First-principles data

Q: What does MACE-MPA-0 (machine-learned potential) give for BaPbTa2O6 in P4/mmm?
A: The volume per atom is 14 Å³ per atom.

Task: estimate the PET-OMAD-S (machine-learned potential) result for AlGa2N3 in Cmc21, no. 36.
Answer: volume per atom 11 Å³ per atom

Q: What does WC give for Heusler VCo2Sn?
A: The computed Eg is 0.0 eV.

Task: estimate the MACE-MPA-0 (machine-learned potential) result for In3Al4P4As3 in R3m, no. 160.
Answer: bulk modulus B 75 GPa

Task: estimate the DFT-LDA result for C7H13ClN2O5 in P21/c, no. 14 ([001], [010] shear strain component = +1.2%).
Answer: CBM effective mass 3.63 m₀

Task: estimate the r2SCAN meta-GGA result for lithium hexafluorogermanate (Li2GeF6) in P321, no. 150 (remark: doubtful).
Answer: hole effective mass (harmonic mean over directions) 5.633 m₀

Task: estimate the GFN1-xTB (tight binding) result for Ge4Si7C in P3m1, no. 156 (+1.5% biaxial strain parallel to (0001)).
Answer: computed minimum direct energy gap 0.400 eV

Task: estimate the PET-MAD-S 1.6 (machine-learned potential) result for Mg2Ag3PdAl4 in P1, no. 1 ([100] axis strained uniaxially by +0.8%) (remark: doubtful).
Answer: strain energy Es 0.359 meV atom⁻¹ and uniaxial stress (tension positive) 0.830 GPa